Computed values

Al4PSbAs2 (I-4), under biaxial strain of +2.4% in the (001) plane | PET-OMAD-S (machine-learned potential) | atomic volume 24 Å3/atom
argentous fluoride (Pm-3m), +2% biaxial strain in (001), no Poisson relaxation | PBEsol | lowest q = 0 optical phonon frequency ν_opt (minus sign if imaginary) 122.1 cm⁻¹
Ti3Co3Ge2Si (P-62m), -4.5% biaxial strain in the (0001) plane, other dimensions held | PBEsol | average nearest-neighbour interatomic distance 2.352 Å | minimum first-shell distance around Ti 2.510 Å | distance from titanium to the furthest atom in its first coordination sphere 2.979 Å
Cu2InGaO4 (P-3m1) | r2SCAN (remark: doubtful) | directional harmonic mean hole mass ⟨1/mh*⟩⁻¹ 3.077 m₀
211 MAX phase Nb2AlC | PET-MAD-S 1.6 (machine-learned potential) (remark: without LO-TO splitting) | top zone-centre optical mode 615 cm⁻¹
PtNiGeSi (P2_1/m), [010] axis strained uniaxially by +1.5% | AM05 | mean density of states in a window of roughly ±0.2 eV centred on EF 0.366 states/eV per atom | strain energy per atom 1.125 meV per atom | uniaxial stress (tension positive) 1.480 GPa
technetium mononitride (P6_3/mmc) | PBE | length of lattice vector a 2.807 Å | c 5.668 Å | mass per unit volume 9.612 g/cm^3 | average nearest-neighbour interatomic distance 2.153 Å | minimum first-shell distance around Tc 2.153 Å | distance from technetium to the furthest atom in its first coordination sphere 2.153 Å
Ga3AlAs2P2 (Cm) | PBEsol | P-site bond length averaged over the 4 nearest neighbours 2.371 Å
ordered Sn0.5Si0.5O2 (P2_1), +3% biaxial strain in (001), no Poisson relaxation | PBEsol | strain energy per atom 1.972 meV per atom | mean in-plane stress σ∥ (positive = tensile) 0.902 GPa
zirconium(III) nitride (P6_3/mmc) | PBEsol | length of lattice vector a 3.165 Å | c 5.441 Å | mass per unit volume 7.404 g/cm^3 | average nearest-neighbour interatomic distance 2.278 Å | minimum first-shell distance around Zr 2.278 Å | distance from zirconium to the furthest atom in its first coordination sphere 2.278 Å [observed: ZrN (phase not stated): density = 7.09 g/cm³ (cubic)]
In2AlN3 (Immm) | PBEsol | atomic volume 11 Å3/atom
Cr2HfTiN4 (P2/m), shear strain of +3.6% between the [100] and [010] directions | PBE | average nearest-neighbour interatomic distance 2.097 Å | minimum first-shell distance around Hf 2.170 Å | distance from hafnium to the furthest atom in its first coordination sphere 2.204 Å
Fe3Ni4Hg (Pmmm) | PBE | length of lattice vector a 3.647 Å | b lattice parameter 3.724 Å | c 7.350 Å | mass per unit volume 10.03 g/cm^3 | average nearest-neighbour interatomic distance 2.509 Å | minimum first-shell distance around Fe 2.462 Å
Ti3SiO8 (P2/m), -3.6% biaxial strain in the (001) plane, other dimensions held | LAK (remark: doubtful) | me* 1.11 m₀
Mg2SnSiAs4 (I-4), -3% biaxial strain in (110), no Poisson relaxation | HSE06 | calculated E_gap 1.9 eV
VNbO4 (Cmmm) | revPBE | mean density of states in a window of roughly ±0.2 eV centred on EF 0.579 states/eV per atom | electron spin polarization in an energy window around EF 88.75 % | maximum local spin moment 1.671 Bohr magnetons